Calculated properties

wurtzite magnesium telluride (space group P63mc, #186), +2% uniaxial strain along [1-100] | r2SCAN+rVV10 | electron effective mass 0.19 m_0
Zn4SnSiO8 (space group I-4, #82) | DFT (LDA) | electron effective mass 0.27 m_0
Y2SiGeO7 (space group Cm, #8), -3% uniaxial strain along [010] | DFT (PBEsol) | electron effective mass 0.48 m_0
Ba2ZrPbO6 (space group Fm-3m, #225) | DFT (PBE) | electron effective mass 0.38 m_0
PbTiN2 (space group P4/nmm, #129) | rSCAN (remark: doubtful) | electron effective mass 0.34 m_0
CdZnS2 (space group P3m1), +2% biaxial strain in the (10-10) plane | DFT (PBEsol) | electron effective mass 0.13 m_0
Ca2H3NO6 (space group P-62m, #189) | DFT (LDA) | electron effective mass 1.85 m_0
MgZnO2 (space group Cm, #8), +1.5% uniaxial strain along [100] | DFT (PBE) | electron effective mass 0.26 m_0
SiGe5N8 (space group Pm, #6), +2.4% biaxial strain in the (001) plane, other dimensions held | DFT (LDA) | electron effective mass 0.27 m_0
InAlS3 (space group P63/mmc, #194) | DFT (r2SCAN) | electron effective mass 0.17 m_0
PbSb2Nb2O9 (space group I4/mmm, #139) | PBE+D3(BJ) | electron effective mass 0.47 m_0
YScAlN3 (space group I4mm, #107) | DFT (PBEsol) (remark: doubtful: the gap is so narrow that the bands may be inverted) | electron effective mass 0.18 m_0
CaSnZr2O6 (space group P4/mmm, #123) | DFT (PBEsol) (remark: doubtful) | electron effective mass 0.70 m_0
TaSbO5 (space group Cmcm) | vdW-DF-cx | electron effective mass 0.41 m_0
potassium hexabromotellurate(IV) (space group P4/mnc, #128) | DFT (PBE) | electron effective mass 0.70 m_0
HgCd3S3Se (space group P3m1) | DFT (PBEsol) | electron effective mass 0.05 m_0
natrite (disodium carbonate), +2% biaxial strain in the (010) plane, other dimensions held | DFT (PBE) | electron effective mass 0.61 m_0
Ba2TiPbO6 (space group Amm2, #38) | r2SCAN+rVV10 | electron effective mass 0.45 m_0
W4Se5Te3 (space group P3m1) | PBE+D3(BJ) | electron effective mass 0.45 m_0
ScAlN2 (space group P3m1, #156), at 5 GPa | DFT (PBE) (remark: doubtful) | electron effective mass 0.81 m_0
zirconium disulphide (space group P21/c, #14), +1.6% biaxial strain in the (010) plane, other dimensions held | GFN1-xTB (tight binding) (remark: doubtful) | electron effective mass 3.74 m_0
NaAgCuF4 (space group Pc, #7), +2.25% shear strain between [010] and [001] | DFT (LDA) (remark: doubtful) | electron effective mass 2.55 m_0
RbLiF2 (space group C2/c, #15), +2% uniaxial strain along [100], other dimensions held | DFT (PBEsol) | electron effective mass 0.54 m_0
Al3PAsSb (space group Cm, #8) | PBE+D3(BJ) | electron effective mass 0.33 m_0